* Al$_3$InNSb$_3$ (space group R3m): r2SCAN E$_{form}$ -0.2 eV/atom
* InN$_4$Sc$_2$Y (space group C2/m): vdW-DF (remark: doubtful: it includes the strain energy of another functional's geometry) E$_{form}$ -1.5 eV/atom